PBE+D3(BJ) predicts that orthorhombic Ag3Sn (remark: doubtful: the k-mesh, or the interpolation on it, may be too coarse) has a density of states within about 0.2 eV of the Fermi level of 0.255 states/eV per atom.

PBE predicts that VAlO3 (#155) has a net moment of 0.4 μB per atom.

LDA predicts that TaVSe2Te2 (P-6m2) (on the lattice of TaNbSe2Te2) has a net moment of 0.1 μB per atom.

r2SCAN gives PbSnSbCl (R3m) (+2% biaxial strain in the (0001) plane, other dimensions held) an energy relative to the unstrained cell of 6.260 meV/atom and a mean in-plane stress, positive in tension of 1.600 GPa.

r2SCAN gives InGaO2 (P-6m2) (remark: doubtful: it includes the strain energy of another functional's geometry) an energy of formation of -1.4 eV per atom.

GW (G0W0@PBE) predicts that RuFe3C4 (#146) has a calculated smallest direct gap of 0.590 eV.

PET-OMat-S (machine-learned potential) gives WRuN2 (Cc) a shear modulus (Hill average) of 82.27 GPa, a Young's modulus (Hill average) of 219.1 GPa, a Poisson's ratio (Hill average) of 0.332, a longitudinal speed of sound in a polycrystal of 5.164 km/s, a transverse speed of sound in a polycrystal of 2.592 km/s and an elastic Debye temperature of 393.9 K.

LDA gives La3TiAl2O9 (#65) (remark: doubtful: it includes the strain energy of another functional's geometry) an energy of formation of -3.6 eV per atom.

PBEsol gives AgSeVO5 (#57) (-0.75% (100) biaxial strain) a volume of 13 Å³ per atom.

PBE gives NbVC2 (#166) a lattice constant a of 3.074 Å, a lattice constant c of 14.90 Å, a density of 6.858 g/cm³ and a mean distance to the nearest neighbour of 2.147 Å.

r2SCAN+D3(BJ) gives LiSbS2 (#15) (remark: doubtful: it includes the strain energy of another functional's geometry) an energy of formation of -0.9 eV per atom.

HSE06@PBE predicts that K2Au4CdS4 (#72) (+1.5% (010) biaxial strain) has a calculated smallest direct gap of 2.965 eV.

r2SCAN predicts that A-gadolinium oxide has a net moment of 2.8 μB per atom.

vdW-DF2 gives WNb2C3 (#164) (-1% (0001) biaxial strain) a density of states within about 0.2 eV of the Fermi level of 0.427 states/eV per atom.

r2SCAN gives Al2SbAs (#115) (at the lattice parameters of Ga2SbAs) a shear modulus (Hill average) of 38.07 GPa, a Young's modulus (Hill average) of 96.31 GPa, an elastic constant C11 of 126.3 GPa, an elastic constant C12 of 27.77 GPa and an elastic constant C13 of 50.99 GPa.

LAK gives Mg3O2Se (#164) a volume of 13 Å³ per atom.